{"formula": "Lu6SeS4", "sg": "C2/m, #12", "xc": "DFT-r2SCAN", "shear modulus [GPa]": 50, "Young's modulus [GPa]": 127}